Relaxed structures from a DFT study of Ge on Sb's site at the Ga core of the 90° Shockley partial in GaSb (F-43m)

They can include metastable forms and reference structures, such as a clean host or a free molecule. Learned potentials proposed many of the starting structures, and made any amorphous part.

The defect in the dipole's cell (Ga288GeSb287, charge -1), relaxed in r2SCAN:
576
Lattice="21.2393 -21.3152 0.0118 23.7565 21.3152 -0.032 0 0 17.3492" pbc="T T T"
Sb 22.122 -18.207 0.012
Ga 24.6 -17.311 0.011
Sb 24.492 -14.654 0.008
Sb 16.975 -14.635 0.01
Ga 19.486 -13.747 0.013
Ga 26.961 -13.724 0.002
Sb 11.881 -11.091 0.021
Sb 19.446 -11.085 0.009
Sb 26.923 -11.081 -0.001
Ga 21.957 -10.205 0.006
Sb 29.428 -7.568 -0.005
Sb 21.986 -7.545 0.006
Ga 24.494 -6.656 0.002
Ga 31.92 -6.706 0.017
Ga 9.304 -6.613 0.017
Ga 16.985 -6.634 -0.001
Sb 31.965 -4.054 0.016
Sb 24.61 -3.995 0.002
Sb 9.217 -3.949 0.018
Ga 4.147 -3.102 0.017
Ga 19.655 -3.096 -0.001
Ga 27.12 -3.098 -0.006
Sb 19.999 -0.451 0
Ga 1.231 0.449 0.035
Sb 22.84 3.104 -0.003
Sb 38.35 3.065 0.005
Ge 15.507 3.228 0.009
Ga 17.8 3.986 0
Ga 25.363 4.008 -0.004
Ga 40.847 4.021 -0.01
Sb 18.05 6.634 0.006
Sb 33.094 6.607 0.023
Sb 25.491 6.666 -0.002
Ga 20.519 7.543 -0.003
Ga 28.012 7.547 0.002
Ga 35.626 7.528 -0.006
Sb 13.126 10.172 -0.017
Sb 20.564 10.196 0.002
Sb 28.058 10.212 -0.001
Ga 15.607 11.04 0.025
Ga 23.048 11.1 -0.008
Ga 30.575 11.101 0.012
Sb 23.018 13.758 -0.01
Sb 30.555 13.77 -0.004
Ga 18.051 14.572 -0.015
Ga 25.509 14.654 -0.012
Sb 25.407 17.313 -0.019
Ga 20.401 18.183 -0.016
Sb 3.774 -0.447 0.098
Ga 8.62 0.43 0.078
Ga 33.068 3.913 0.069
Sb 15.582 13.678 0.067
Ga 34.465 -3.263 0.188
Ga 15.019 0.859 0.336
Sb 34.983 -0.682 0.694
Ga 12.723 0.685 1.315
Sb 37.622 -0.654 1.919
Sb 13.23 -3.85 2.001
Sb 11.913 3.166 2.018
Ga 14.367 4.096 1.979
Sb 30.63 -11.106 2.143
Ga 13.176 -6.536 2.094
Ga 15.858 -3.016 2.132
Sb 31.102 -0.498 2.122
Sb 23.723 -0.442 2.149
Ga 26.273 0.46 2.093
Ga 42.513 0.473 2.14
Sb 19.11 3.11 2.14
Ga 7.038 4.049 2.12
Ga 9.427 7.579 2.091
Ga 24.119 18.194 2.148
Sb 18.389 -18.191 2.179
Ga 20.881 -17.293 2.182
Sb 20.755 -14.64 2.177
Sb 28.196 -14.626 2.152
Ga 15.658 -13.79 2.18
Ga 23.25 -13.757 2.173
Sb 15.652 -11.102 2.171
Sb 23.204 -11.102 2.17
Ga 33.13 -10.296 2.158
Ga 10.621 -10.156 2.193
Ga 18.178 -10.202 2.18
Ga 25.695 -10.206 2.171
Sb 33.114 -7.668 2.165
Sb 25.717 -7.554 2.169
Sb 10.636 -7.459 2.18
Sb 18.212 -7.529 2.185
Ga 20.742 -6.654 2.177
Ga 28.211 -6.676 2.161
Sb 5.457 -3.966 2.195
Sb 20.864 -3.991 2.181
Sb 28.303 -4.018 2.163
Ga 38.003 -3.27 2.168
Ga 30.797 -3.157 2.187
Ga 23.391 -3.092 2.167
Ga 7.966 -3.017 2.231
Sb 16.397 -0.401 2.219
Ga 5.09 0.457 2.249
Ga 18.893 0.457 2.206
Sb 4.599 3.1 2.169
Sb 26.628 3.107 2.152
Ga 36.933 3.863 2.167
Ga 21.609 3.993 2.162
Ga 29.198 3.968 2.16
Sb 21.751 6.65 2.164
Sb 29.29 6.643 2.162
Sb 36.884 6.573 2.156
Sb 14.355 6.717 2.161
Ga 16.837 7.55 2.158
Ga 31.835 7.508 2.205
Ga 24.247 7.557 2.166
Sb 16.852 10.183 2.187
Sb 24.297 10.218 2.165
Sb 31.866 10.204 2.178
Ga 19.324 11.082 2.169
Ga 26.801 11.115 2.165
Sb 19.288 13.73 2.169
Sb 26.784 13.778 2.161
Ga 21.76 14.634 2.16
Ga 29.293 14.685 2.167
Sb 21.651 17.287 2.15
Sb 23.774 20.853 2.159
Ga 35.588 -6.819 2.276
Sb 34.285 3.012 2.291
Sb 35.56 -4.187 2.376
Sb 7.681 -0.354 2.413
Ga 33.547 0.445 2.611
Sb 12.675 -0.365 3.858
Ga 12.088 -2.955 4.224
Sb 41.227 -0.464 4.245
Ga 29.869 0.448 4.243
Ga 38.653 0.452 4.202
Sb 15.415 3.116 4.237
Ga 10.692 4.102 4.2
Sb 10.66 6.73 4.25
Sb 22.131 -18.203 4.35
Sb 24.486 -14.658 4.343
Sb 16.971 -14.649 4.343
Ga 19.485 -13.76 4.343
Ga 26.966 -13.772 4.335
Sb 19.449 -11.098 4.341
Sb 26.91 -11.125 4.335
Ga 29.393 -10.258 4.318
Ga 14.394 -10.151 4.329
Ga 21.959 -10.216 4.339
Sb 21.99 -7.557 4.338
Sb 29.383 -7.625 4.329
Sb 14.412 -7.458 4.302
Ga 31.883 -6.853 4.333
Ga 24.493 -6.658 4.335
Ga 16.958 -6.594 4.349
Sb 31.881 -4.235 4.331
Sb 24.609 -4.002 4.33
Ga 19.621 -3.08 4.347
Ga 27.113 -3.108 4.328
Sb 27.381 -0.453 4.303
Ga 1.251 0.459 4.328
Sb 22.851 3.105 4.326
Sb 38.318 3.097 4.32
Sb 8.218 3.228 4.32
Ga 17.909 3.966 4.322
Ga 25.378 4.005 4.322
Ga 40.843 4.006 4.308
Sb 18.025 6.626 4.332
Sb 25.507 6.669 4.326
Ga 20.509 7.523 4.331
Ga 35.627 7.512 4.336
Ga 13.139 7.58 4.32
Ga 28.03 7.562 4.326
Sb 13.121 10.207 4.338
Sb 20.554 10.178 4.332
Sb 28.084 10.236 4.327
Ga 23.037 11.088 4.334
Ga 30.607 11.148 4.337
Sb 23.008 13.746 4.33
Sb 30.62 13.836 4.328
Ga 18.051 14.593 4.347
Ga 25.497 14.641 4.326
Sb 25.385 17.297 4.319
Ga 20.408 18.199 4.314
Ga 24.609 -17.307 4.351
Sb 11.881 -11.102 4.354
Ga 9.389 -6.491 4.357
Sb 39.216 -4.073 4.362
Sb 17.045 -3.922 4.354
Sb 9.419 -3.782 4.359
Ga 4.114 -3.116 4.351
Sb 3.76 -0.456 4.351
Sb 19.988 -0.437 4.419
Ga 15.161 0.449 4.383
Ga 22.534 0.454 4.359
Sb 30.429 3.065 4.357
Sb 33.089 6.596 4.406
Ga 15.618 11.024 4.363
Sb 15.602 13.653 4.407
Ga 34.291 -3.29 4.541
Ga 33.052 3.899 4.467
Ga 8.798 0.661 4.689
Sb 33.802 -0.696 5.065
Ga 11.083 0.649 5.688
Sb 31.151 -0.669 6.262
Sb 37.664 -0.504 6.434
Ga 42.493 0.456 6.42
Sb 11.82 3.141 6.364
Ga 14.311 3.994 6.446
Ga 9.435 7.568 6.438
Sb 18.361 -18.204 6.513
Ga 20.861 -17.308 6.517
Sb 20.742 -14.651 6.517
Sb 28.193 -14.617 6.52
Ga 23.241 -13.77 6.515
Ga 15.705 -13.739 6.51
Sb 15.675 -11.068 6.494
Sb 23.193 -11.113 6.512
Sb 30.634 -11.109 6.486
Ga 33.122 -10.262 6.518
Ga 10.622 -10.163 6.522
Ga 18.198 -10.191 6.506
Ga 25.684 -10.223 6.502
Sb 25.699 -7.573 6.506
Sb 33.11 -7.633 6.53
Sb 10.635 -7.467 6.522
Sb 18.23 -7.529 6.499
Ga 20.756 -6.656 6.505
Ga 28.193 -6.713 6.501
Ga 13.171 -6.545 6.492
Sb 28.254 -4.069 6.503
Sb 5.43 -4.001 6.509
Sb 20.879 -3.999 6.499
Sb 13.22 -3.855 6.479
Ga 30.743 -3.272 6.479
Ga 37.961 -3.17 6.51
Ga 23.406 -3.1 6.502
Ga 7.926 -3.046 6.505
Sb 23.751 -0.452 6.514
Ga 26.257 0.478 6.493
Sb 4.601 3.113 6.51
Sb 19.115 3.092 6.502
Sb 26.608 3.122 6.501
Ga 21.624 3.983 6.496
Ga 29.159 4.006 6.496
Ga 37.039 3.992 6.527
Ga 7.051 4.062 6.516
Sb 14.328 6.645 6.481
Sb 21.748 6.645 6.5
Sb 29.275 6.67 6.505
Sb 36.95 6.66 6.502
Ga 16.815 7.513 6.504
Ga 24.25 7.543 6.496
Ga 31.812 7.547 6.541
Sb 16.84 10.158 6.531
Sb 24.295 10.204 6.498
Sb 31.857 10.229 6.515
Ga 19.32 11.052 6.501
Ga 26.8 11.096 6.497
Sb 19.296 13.7 6.5
Sb 26.773 13.758 6.492
Ga 21.759 14.64 6.496
Ga 29.279 14.656 6.491
Sb 21.655 17.3 6.488
Ga 24.126 18.206 6.487
Sb 23.801 20.869 6.463
Ga 35.596 -6.808 6.58
Sb 35.566 -4.175 6.648
Ga 15.814 -2.995 6.551
Sb 7.34 -0.431 6.613
Ga 4.86 0.451 6.558
Ga 18.675 0.451 6.58
Sb 34.518 3.064 6.636
Sb 16.071 -0.338 6.731
Ga 35.236 0.491 6.945
Sb 11.077 -0.407 8.201
Ga 30.133 0.451 8.544
Sb 14.446 -7.511 8.639
Ga 11.716 -2.998 8.552
Sb 27.549 -0.456 8.595
Sb 41.385 -0.467 8.626
Ga 38.901 0.437 8.554
Sb 30.466 3.094 8.636
Ga 10.695 4.081 8.557
Sb 10.65 6.709 8.607
Ga 13.137 7.545 8.649
Sb 22.123 -18.207 8.688
Ga 24.602 -17.312 8.687
Sb 24.493 -14.655 8.683
Sb 16.974 -14.635 8.685
Ga 19.486 -13.747 8.687
Ga 26.961 -13.724 8.677
Sb 11.881 -11.092 8.695
Sb 19.445 -11.085 8.683
Sb 26.924 -11.081 8.674
Ga 14.406 -10.188 8.668
Ga 21.957 -10.207 8.68
Ga 29.417 -10.214 8.655
Sb 29.428 -7.568 8.67
Sb 21.986 -7.547 8.681
Ga 24.494 -6.657 8.677
Ga 31.921 -6.709 8.692
Ga 9.304 -6.615 8.692
Ga 16.986 -6.639 8.673
Sb 31.966 -4.056 8.691
Sb 39.206 -4.103 8.654
Sb 9.215 -3.952 8.693
Sb 17.106 -3.979 8.666
Sb 24.611 -3.996 8.676
Ga 4.148 -3.101 8.692
Ga 19.658 -3.106 8.674
Ga 27.121 -3.098 8.668
Sb 20.01 -0.46 8.674
Ga 1.231 0.449 8.71
Ga 22.521 0.456 8.658
Sb 8.274 3.107 8.659
Sb 22.846 3.103 8.671
Sb 38.349 3.065 8.68
Sb 15.51 3.236 8.676
Ga 33.068 3.913 8.744
Ga 17.99 4.048 8.675
Ga 25.369 4.009 8.671
Ga 40.847 4.02 8.664
Sb 33.094 6.607 8.698
Sb 18.06 6.682 8.68
Sb 25.493 6.667 8.673
Ga 28.014 7.548 8.677
Ga 35.626 7.527 8.669
Ga 20.543 7.559 8.672
Sb 13.125 10.174 8.658
Sb 20.569 10.207 8.676
Sb 28.059 10.212 8.673
Ga 15.609 11.038 8.7
Ga 23.054 11.105 8.667
Ga 30.576 11.1 8.687
Sb 15.582 13.676 8.742
Sb 23.02 13.762 8.665
Sb 30.555 13.77 8.67
Ga 18.052 14.57 8.66
Ga 25.512 14.656 8.663
Sb 25.408 17.314 8.656
Ga 20.401 18.182 8.658
Sb 3.773 -0.446 8.774
Ga 8.605 0.429 8.754
Ga 34.465 -3.264 8.863
Ga 14.951 0.676 9.012
Sb 34.983 -0.683 9.369
Ga 12.665 0.66 10.017
Sb 37.621 -0.655 10.594
Sb 13.231 -3.854 10.678
Sb 11.881 3.151 10.7
Sb 28.195 -14.626 10.829
Ga 23.25 -13.758 10.848
Sb 15.652 -11.103 10.846
Sb 23.204 -11.102 10.845
Sb 30.63 -11.105 10.82
Ga 33.132 -10.3 10.84
Ga 25.694 -10.206 10.846
Sb 33.115 -7.671 10.841
Sb 25.717 -7.554 10.844
Ga 28.211 -6.675 10.836
Ga 13.176 -6.541 10.769
Sb 28.303 -4.018 10.837
Ga 38.002 -3.271 10.843
Ga 23.392 -3.093 10.841
Ga 15.863 -3.037 10.816
Sb 31.101 -0.498 10.796
Sb 23.727 -0.444 10.825
Ga 26.275 0.46 10.768
Ga 42.512 0.473 10.814
Sb 4.602 3.1 10.845
Sb 19.139 3.102 10.849
Sb 26.627 3.107 10.828
Ga 36.932 3.862 10.842
Ga 21.634 3.996 10.845
Ga 29.198 3.968 10.836
Ga 7.041 4.05 10.801
Ga 14.294 4.137 10.829
Sb 29.29 6.643 10.837
Sb 36.884 6.572 10.831
Sb 14.35 6.749 10.848
Sb 21.754 6.653 10.843
Ga 9.425 7.581 10.775
Ga 24.251 7.559 10.842
Sb 24.299 10.219 10.84
Ga 19.325 11.081 10.846
Ga 26.803 11.116 10.84
Sb 19.287 13.729 10.844
Sb 26.785 13.779 10.835
Ga 21.76 14.633 10.835
Ga 29.293 14.685 10.842
Sb 21.651 17.287 10.825
Ga 24.119 18.194 10.823
Sb 23.774 20.853 10.834
Sb 18.388 -18.191 10.853
Ga 20.88 -17.293 10.857
Sb 20.754 -14.64 10.851
Ga 15.658 -13.791 10.854
Ga 10.621 -10.157 10.868
Ga 18.178 -10.204 10.854
Sb 10.636 -7.46 10.855
Sb 18.212 -7.531 10.86
Ga 20.742 -6.657 10.851
Sb 5.457 -3.966 10.87
Sb 20.866 -3.994 10.857
Ga 30.797 -3.157 10.861
Ga 7.966 -3.017 10.906
Sb 16.412 -0.424 10.917
Ga 18.905 0.446 10.876
Ga 5.089 0.456 10.926
Ga 16.845 7.55 10.855
Ga 31.835 7.508 10.88
Sb 16.852 10.184 10.865
Sb 31.866 10.203 10.853
Ga 35.588 -6.821 10.951
Sb 34.284 3.011 10.966
Sb 35.56 -4.188 11.05
Sb 7.68 -0.355 11.093
Ga 33.547 0.445 11.285
Sb 12.68 -0.374 12.551
Ga 12.087 -2.964 12.903
Sb 41.227 -0.464 12.92
Ga 29.869 0.448 12.917
Ga 38.652 0.452 12.876
Ga 10.693 4.097 12.911
Sb 10.663 6.728 12.928
Sb 22.131 -18.203 13.024
Ga 24.609 -17.307 13.026
Sb 24.485 -14.658 13.018
Sb 16.971 -14.649 13.017
Ga 19.484 -13.76 13.018
Ga 26.966 -13.772 13.012
Sb 11.881 -11.103 13.029
Sb 19.448 -11.099 13.016
Sb 26.91 -11.125 13.01
Ga 29.393 -10.258 12.995
Ga 14.394 -10.153 13.004
Ga 21.959 -10.216 13.014
Sb 21.99 -7.557 13.013
Sb 29.382 -7.624 13.004
Sb 14.412 -7.459 12.978
Ga 31.883 -6.853 13.008
Ga 24.493 -6.658 13.01
Ga 16.959 -6.598 13.027
Ga 9.389 -6.493 13.033
Sb 31.881 -4.235 13.005
Sb 39.215 -4.074 13.037
Sb 24.609 -4.002 13.006
Sb 17.046 -3.927 13.039
Sb 9.417 -3.784 13.034
Ga 4.114 -3.116 13.026
Ga 19.621 -3.08 13.021
Ga 27.112 -3.107 13.002
Sb 3.759 -0.457 13.027
Sb 27.381 -0.453 12.978
Ga 1.251 0.459 13.003
Ga 22.534 0.454 13.033
Sb 15.416 3.113 12.997
Sb 22.852 3.106 13.015
Sb 30.429 3.065 13.032
Sb 38.318 3.097 12.994
Sb 8.219 3.226 13.003
Ga 17.91 3.966 13.018
Ga 25.379 4.004 13.001
Ga 40.843 4.006 12.982
Sb 18.025 6.626 13.025
Sb 25.507 6.669 13.003
Ga 20.51 7.523 13.011
Ga 35.627 7.512 13.01
Ga 13.142 7.575 13.032
Ga 28.03 7.562 13.001
Sb 13.121 10.204 13.021
Sb 20.554 10.177 13.009
Sb 28.084 10.235 13.002
Ga 15.618 11.023 13.045
Ga 23.037 11.088 13.009
Ga 30.607 11.147 13.012
Sb 23.008 13.746 13.005
Sb 30.62 13.836 13.003
Ga 18.051 14.592 13.023
Ga 25.497 14.641 13.001
Sb 25.385 17.297 12.993
Ga 20.408 18.199 12.989
Sb 19.988 -0.436 13.098
Ga 15.169 0.442 13.072
Ga 33.052 3.899 13.141
Sb 33.089 6.596 13.081
Sb 15.602 13.652 13.082
Ga 34.29 -3.29 13.216
Ga 8.806 0.659 13.368
Sb 33.801 -0.695 13.74
Ga 11.088 0.664 14.375
Sb 31.15 -0.669 14.937
Sb 11.863 3.141 15.05
Sb 37.664 -0.503 15.109
Ga 42.493 0.456 15.095
Ga 9.438 7.565 15.119
Sb 23.801 20.869 15.138
Sb 18.361 -18.203 15.188
Ga 20.86 -17.308 15.191
Sb 20.742 -14.651 15.191
Sb 28.195 -14.617 15.196
Ga 23.24 -13.77 15.189
Ga 15.705 -13.738 15.185
Sb 15.675 -11.068 15.169
Sb 23.192 -11.113 15.187
Sb 30.634 -11.111 15.161
Ga 33.122 -10.26 15.197
Ga 10.621 -10.162 15.198
Ga 18.198 -10.192 15.182
Ga 25.683 -10.223 15.177
Sb 25.698 -7.573 15.18
Sb 33.109 -7.631 15.205
Sb 10.635 -7.466 15.198
Sb 18.231 -7.53 15.177
Ga 20.756 -6.654 15.18
Ga 28.192 -6.713 15.175
Ga 13.172 -6.543 15.168
Sb 28.253 -4.069 15.178
Sb 5.43 -4.001 15.184
Sb 20.878 -3.997 15.176
Sb 13.222 -3.854 15.158
Ga 30.743 -3.271 15.153
Ga 37.961 -3.169 15.185
Ga 23.404 -3.099 15.176
Ga 7.926 -3.046 15.182
Ga 15.815 -2.976 15.23
Sb 23.748 -0.451 15.191
Ga 4.864 0.45 15.232
Ga 18.664 0.463 15.25
Ga 26.254 0.478 15.169
Sb 4.601 3.112 15.185
Sb 19.088 3.103 15.211
Sb 26.609 3.122 15.179
Ga 21.601 3.98 15.179
Ga 29.159 4.006 15.171
Ga 37.039 3.992 15.201
Ga 7.05 4.062 15.197
Sb 14.335 6.6 15.17
Sb 21.746 6.642 15.179
Sb 29.275 6.67 15.18
Sb 36.95 6.661 15.177
Ga 16.804 7.509 15.202
Ga 24.246 7.542 15.172
Ga 31.812 7.547 15.216
Sb 16.839 10.154 15.209
Sb 24.294 10.203 15.174
Sb 31.857 10.229 15.19
Ga 19.317 11.051 15.179
Ga 26.798 11.095 15.172
Sb 19.296 13.698 15.175
Sb 26.772 13.757 15.167
Ga 21.758 14.64 15.171
Ga 29.278 14.655 15.166
Sb 21.654 17.299 15.163
Ga 24.126 18.206 15.162
Ga 35.595 -6.806 15.255
Sb 35.566 -4.175 15.323
Sb 7.344 -0.431 15.291
Sb 34.518 3.064 15.311
Ga 14.394 3.926 15.3
Sb 16.066 -0.32 15.428
Ga 35.236 0.491 15.619
Sb 11.097 -0.398 16.881
Ga 11.715 -2.99 17.225
Ga 38.902 0.437 17.229
Ga 30.133 0.45 17.219
Ga 10.704 4.069 17.231
Ga 14.406 -10.186 17.342
Ga 29.417 -10.215 17.329
Sb 14.446 -7.509 17.314
Sb 39.206 -4.102 17.329
Sb 17.104 -3.974 17.34
Sb 27.548 -0.456 17.27
Sb 41.385 -0.466 17.301
Ga 22.512 0.457 17.333
Sb 8.278 3.107 17.333
Sb 30.467 3.093 17.311
Sb 10.66 6.701 17.281
Ga 13.15 7.542 17.321
